DFT results

* Hf (space group P63/mmc), Mn in solid solution: DFT-r2SCAN (remark: this method missed its lab check) activation energy for interstitial diffusion at equilibrium, referenced to the most stable site 2.24 eV
* Ti2N (space group P42/mnm), dissolved Cd, rich limits set by the pure elements or spontaneous vacancies, ignoring other compounds: RPBE on r2SCAN geometries (remark: not checked against measurements) activation energy for interstitial diffusion at equilibrium under Ti-rich conditions, referenced to the most stable site 2.57 eV, activation energy for interstitial diffusion at equilibrium under N-rich conditions, referenced to the most stable site 4.35 eV
* ZrSi2 (space group Cmcm), Nb in solid solution, chemical potentials bounded by the elemental phases or spontaneous vacancy formation, competing compounds not considered: DFT-r2SCAN (remark: not checked against measurements) activation energy for interstitial diffusion at equilibrium under Zr-rich conditions, referenced to the most stable site 3.81 eV, activation energy for interstitial diffusion at equilibrium under Si-rich conditions, referenced to the most stable site 5.34 eV
* ZrC (space group Fm-3m), dissolved W, rich limits set by the pure elements or spontaneous vacancies, ignoring other compounds: PBEsol on r2SCAN geometries (remark: not checked against measurements) activation energy for interstitial diffusion at equilibrium under Zr-rich conditions, referenced to the most stable site 9.33 eV, activation energy for interstitial diffusion at equilibrium under C-rich conditions, referenced to the most stable site 10.30 eV
* TiSi2 (space group Fddd), Sb in solid solution, chemical potentials bounded by the elemental phases or spontaneous vacancy formation, competing compounds not considered: optB86b-vdW on r2SCAN geometries (remark: not checked against measurements) activation energy for interstitial diffusion at equilibrium under Ti-rich conditions, referenced to the most stable site 5.02 eV, activation energy for interstitial diffusion at equilibrium under Si-rich conditions, referenced to the most stable site 4.19 eV
* Mo3Si (space group Pm-3n), Ru in solid solution, chemical potentials bounded by the elemental phases or spontaneous vacancy formation, competing compounds not considered: optB86b-vdW on r2SCAN geometries (remark: not checked against measurements) activation energy for interstitial diffusion at equilibrium under Mo-rich conditions, referenced to the most stable site 6.74 eV, activation energy for interstitial diffusion at equilibrium under Si-rich conditions, referenced to the most stable site 7.09 eV
* WN (space group Pm-3m), Na in solid solution, chemical potentials bounded by the elemental phases or spontaneous vacancy formation, competing compounds not considered: DFT-r2SCAN (remark: not checked against measurements) activation energy for interstitial diffusion at equilibrium under W-rich conditions, referenced to the most stable site 6.84 eV, activation energy for interstitial diffusion at equilibrium under N-rich conditions, referenced to the most stable site 6.84 eV
* Mo2C (space group Pbcn), Cd in solid solution, chemical potentials bounded by the elemental phases or spontaneous vacancy formation, competing compounds not considered: PBEsol on r2SCAN geometries (remark: not checked against measurements) activation energy for interstitial diffusion at equilibrium under Mo-rich conditions, referenced to the most stable site 5.28 eV, activation energy for interstitial diffusion at equilibrium under C-rich conditions, referenced to the most stable site 5.58 eV
* Pd2Si (space group P-62m), dissolved Nb, rich limits set by the pure elements or spontaneous vacancies, ignoring other compounds: PBEsol on r2SCAN geometries (remark: not checked against measurements; a lower, disordered structure isn't counted; this route is in doubt) activation energy for interstitial diffusion at equilibrium under Pd-rich conditions, referenced to the most stable site 4.03 eV, activation energy for interstitial diffusion at equilibrium under Si-rich conditions, referenced to the most stable site 4.19 eV
* RuSi (space group Pm-3m), dissolved Ni, rich limits set by the pure elements or spontaneous vacancies, ignoring other compounds: RPBE on r2SCAN geometries (remark: not checked against measurements) activation energy for interstitial diffusion at equilibrium under Ru-rich conditions, referenced to the most stable site 5.19 eV, activation energy for interstitial diffusion at equilibrium under Si-rich conditions, referenced to the most stable site 5.44 eV
* TaN (space group P-62m), Na in solid solution, chemical potentials bounded by the elemental phases or spontaneous vacancy formation, competing compounds not considered: optB86b-vdW on r2SCAN geometries (remark: not checked against measurements; may not be converged with the cell's size; this route is in doubt) activation energy for interstitial diffusion at equilibrium under Ta-rich conditions, referenced to the most stable site 8.93 eV, activation energy for interstitial diffusion at equilibrium under N-rich conditions, referenced to the most stable site 11.61 eV
* NbN (space group P-6m2), dissolved Ag, rich limits set by the pure elements or spontaneous vacancies, ignoring other compounds: RPBE on r2SCAN geometries (remark: not checked against measurements; a lower, disordered structure isn't counted; this route is in doubt) activation energy for interstitial diffusion at equilibrium under Nb-rich conditions, referenced to the most stable site 9.47 eV, activation energy for interstitial diffusion at equilibrium under N-rich conditions, referenced to the most stable site 11.38 eV
* V2N (space group P-31m), Ti in solid solution, chemical potentials bounded by the elemental phases or spontaneous vacancy formation, competing compounds not considered: DFT-r2SCAN (remark: not checked against measurements; this route is in doubt) activation energy for interstitial diffusion at equilibrium under V-rich conditions, referenced to the most stable site 6.92 eV, activation energy for interstitial diffusion at equilibrium under N-rich conditions, referenced to the most stable site 8.56 eV
* NbSi2 (space group P6222), dissolved Na, rich limits set by the pure elements or spontaneous vacancies, ignoring other compounds: DFT-r2SCAN (remark: not checked against measurements) activation energy for interstitial diffusion at equilibrium under Nb-rich conditions, referenced to the most stable site 4.27 eV, activation energy for interstitial diffusion at equilibrium under Si-rich conditions, referenced to the most stable site 4.01 eV
* MoSi2 (space group I4/mmm), Nb in solid solution, chemical potentials bounded by the elemental phases or spontaneous vacancy formation, competing compounds not considered: PBEsol on r2SCAN geometries (remark: not checked against measurements; may not be converged with the cell's size; this route is in doubt) activation energy for interstitial diffusion at equilibrium under Mo-rich conditions, referenced to the most stable site 8.65 eV, activation energy for interstitial diffusion at equilibrium under Si-rich conditions, referenced to the most stable site 10.45 eV
* MoP (space group P-6m2), dissolved Si, rich limits set by the pure elements or spontaneous vacancies, ignoring other compounds: optB86b-vdW on r2SCAN geometries (remark: not checked against measurements) activation energy for interstitial diffusion at equilibrium under Mo-rich conditions, referenced to the most stable site 6.25 eV, activation energy for interstitial diffusion at equilibrium under P-rich conditions, referenced to the most stable site 4.88 eV